[r2SCAN] monoclinic HfO2 [P21/c], Mg on Hf's site next to Zr on Hf's site, charge -2: net Bader charge of one oxygen atom located 3.0 Å from the centre of the defect = -1.30 e, net Bader charge of one oxygen atom located 3.1 Å from the centre of the defect = -1.35 e, net Bader charge of one oxygen atom located 3.3 Å from the centre of the defect = -1.38 e, net Bader charge of one oxygen atom located 3.7 Å from the centre of the defect = -1.37 e, net Bader charge of one oxygen atom located 3.8 Å from the centre of the defect = -1.36 e, mean Bader charge per atom for 2 O atoms lying 4.1 Å from the defect center = -1.36 e
[HSE06] alpha-aluminum oxide [R-3c], C–Ca defect pair (CAl–CaAl), lowest formation energy configuration for each q (remark: the supercell may bias an open shell's anisotropy; a charge isn't stable at this strain; not checked against measurements): defect level E(0/-1) − E_v, (001) biaxial strain of -2% = 5.512 eV
[r²SCAN+rVV10//rev-vdW-DF2] reaction AlCpI* → AlI* + (Cp)* on Al-terminated D023-ZrAl3(110) (remark: the same calculation in rev-vdW-DF2 missed its lab check): barrier height from the adsorbed reactant to the transition state = 0.37 eV
[HSE06] argutite (germania), Os dopant on a Ge site (OsGe), lowest formation energy configuration for each q (remark: the supercell may bias an open shell's anisotropy; not checked against measurements): biaxial strain coefficient of the formation energy, (001) plane, tensile strain positive, charge state q = 0 = -34 meV/%, formation energy change per unit tensile strain under [100] uniaxial stress, defect charge 0 = -9 meV/%
[r²SCAN+rVV10//rev-vdW-DF2] the reaction Al(CH3)3* → Al(CH3)2* + CH3* on Al-terminated RuAl(100) precovered with 2.5 Me-amd per nm², 1.61 nm² cell, Me-amd: N,N'-dimethylacetamidinate (remark: the same calculation in rev-vdW-DF2 missed its lab check on clean surfaces' barriers; the layer rearranges into a higher form than its reference, and a lower one may exist): barrier height from the adsorbed reactant to the transition state = 1.16 eV, E_a,rev (from separately adsorbed products) = 0.94 eV
[HSE06] interstitial H in the near-interface region of a pseudomorphic In0.5Ga0.5P/GaAs(001) heterostructure, site 7.1 Å into the GaAs layer from interface 1, +1 charge state bonded to 1 As + 1 Ga, -1 charge state bonded to 1 Ga (remark: one site in one model; this method missed its lab check): (+1/-1) charge transition level above the VBM of GaAs = 0.81 eV, E_C − E_t (+1/-1, GaAs) = 0.44 eV, (+1/-1) charge transition level above the VBM of In0.5Ga0.5P = 1.16 eV, E_C − E_t (+1/-1, In0.5Ga0.5P) = 0.60 eV
[HSE06] 4H-silicon carbide, Be–Ti defect pair (BeSi–TiSi), 4H, charge -1, S = 1/2, hexagonal and quasi-cubic Si sites, approx. C1 symmetry: spin population summed over all Be atoms = 0.06 electrons, spin population summed over all C atoms = 0.89 electrons, spin population summed over all Si atoms = 0.04 electrons, spin population summed over all Ti atoms = 0.01 electrons
[rev-vdW-DF2//r²SCAN+rVV10] clean Ge(001)-(2×1), reaction P (second layer) + Ge (top layer) → P (top layer) + Ge (second layer) (direct exchange between the top two layers; the two bonded atoms swap places directly, with no adatom or vacancy to help), 2.56 nm² slab cell (remark: not checked against measurements; its electronic state is in doubt; the reference surface relaxed to a lower form): activation energy E_a = 1.32 eV
[HSE06 ΔSCF on r²SCAN+rVV10 geometries] pristine (0001) facet of β-phase Si3N4, F atom (bonded to C; one of 3 alike) of intact adsorbed CF4, 0.67 nm⁻² coverage (remark: its lab check passed, but had no case like this; the surface is metastable, as it has a lower form; at best metastable, as a reacted form is lower; less sure, as electrons probably drifted into a level that the hole pulls down): binding energy E_b of the fluorine 1s level with respect to the vacuum level of the surface without adsorbates (calibrated to one measured line) = 695.82 eV
[r2SCAN] V_Ge near the SiO2/Si0.25Ge0.75(001) interface (Si0.25Ge0.75 strain-relaxed), distance into Si0.25Ge0.75 from interface 2: 6.1 Å, first coordination shell of 3 Ge and 1 Si (remark: one site in one model; a nearby site is lower; a lower state of another sort isn't counted; the same calculation in HSE06 missed its lab check): U_eff = E(q+1) + E(q−1) − 2E(q) at q = -1 = 0.36 eV, U_eff = E(q+1) + E(q−1) − 2E(q) at q = -2 = 0.23 eV, U_eff = E(q+1) + E(q−1) − 2E(q) at q = -3 = 0.27 eV
[PBEsol] α-cristobalite SiO2(101) with 4.9 single silanols per nm², band of the umbrella of CH3 bonded to C (mixed with the bend of CH bonded to two C and Ru; C-C stretch of CH bonded to two C and Ru; 2 modes per cell) at the reacting site before the step O-Ru(EtCp)* + N2H4 → O-Ru(NHNH2)* + EtCpH (earlier: Ru(EtCp)(dmpd) binds at O-H and loses dmpd as Hdmpd; dmpd = 2,4-dimethylpentadienyl), 1.6 nm² cell (remark: not checked against measurements; another conformer than in r2SCAN+rVV10; rough, from few k-points): IR intensity per cell summed over both in-plane directions = 8.8 km/mol
[optB88-vdW//rev-vdW-DF2] reaction Al(CH3CH(CH2)CH3)3I* → Al(CH3CH(CH2)CH3)2I* + CH3CH(CH2)CH3* on Al/Cu-terminated θ-CuAl2(101) (remark: this method puts whole depositions too far uphill): ΔE of reaction with adsorbates at infinite separation = -0.48 eV
[rev-vdW-DF2] reaction 5 Ti(CH3)2Cp2(g) + 13 SiH4(g) → Ti5Si3(s) + 10 cyclo[CH(SiH3)CHCHCHCH](g) + 5 C2H4(g) + 16 H2(g) (remark: this method missed its lab check, putting depositions too far uphill): electronic energy of reaction = 7.61 eV, Gibbs reaction energy at 200 °C, all gases at 1 bar each = -2.23 eV, Gibbs reaction energy at 300 °C, all gases at 1 bar each = -4.01 eV, Gibbs reaction energy at 400 °C, all gases at 1 bar each = -5.82 eV
[ωB97M-V//ωB97X-D3(BJ)] the gas-phase protolysis Sb(N(CH3)2)3 + N2H4 → Sb(N(CH3)2)2(NH2NH) + HN(CH3)2 (remark: this method missed its lab check on activation energies; part of the path wasn't followed, so the barrier may be higher): enthalpy of the singlet transition state relative to the separated reactants at 298 K = 61.6 kJ/mol
[r²SCAN-D4/SMD//B3LYP-D4 with no outer waters] the aqueous conversion of [Zn(C7H4O3)(H2O)4] (octahedral, singlet, ligand bound by 1 carboxyl O and 1 phenolic O) to [Zn(C7H5O3)(OH)(H2O)3] (trigonal bipyramidal, singlet, ligand bound by 1 carboxyl O, protonated at phenolic O), balanced by liquid water; ligand, in any protonation state: salicylate (remark: not checked against measurements): ΔG° at 25 °C = 7.6 kJ/mol
[HSE06 on r²SCAN geometries] amorphous In-Zn-O with In:Zn = 2:1, O atom (bonded to 2 In and 1 Zn; 2.77 Å from the defect) at two interstitial H from a split H2 (charge 0; as one H on metal and a hydroxyl; the metals nearest to either H are Zn at 1.6 Å, Zn at 1.7 Å, In at 2.6 Å, Zn at 2.6 Å and In at 2.6 Å) (remark: such values missed their lab check; a learned potential made the glass): NQCC C_Q for ¹⁷O = 4.77 MHz